An O atom (neighbours In at 2.05 Å (which has 3 O), In at 2.05 Å (5 O), In at 2.08 Å (4 O); 4.12 Å from the defect) at an O vacancy holding one H (charge 0; as H on metal; the missing O was bonded to 2 In and 1 Zn; nearest metals In at 2.1 Å, Zn at 2.5 Å, In at 2.5 Å, Zn at 2.6 Å and Zn at 3.7 Å) in amorphous InGaZnO4 with a low mass density of 4.75 g cm⁻³ was studied in LAK on r2SCAN geometries (remark: not checked against measurements; a learned potential made the glass; this form is never the stable one in HSE06), where its isotropic hyperfine interaction constant of the ¹⁷O nucleus equals -58.5 MHz, its ¹⁷O HFC tensor principal value of least magnitude equals -46.4 MHz, its ¹⁷O hyperfine principal value (intermediate in magnitude) equals -46.6 MHz and its largest-magnitude principal component of the oxygen-17 hyperfine interaction equals -82.6 MHz.